Simulation summary

DFT (PBE) run on tetragonal Mn2ZnAl [P4/mmm], (110) facet, t_film = 3.9 Å finished: average DOS within approximately ±0.2 eV of the Fermi level = 0.899 states/eV per atom, electron spin polarization in an energy window around EF = -53.47 %, largest atomic spin magnetic moment = 3.441 μB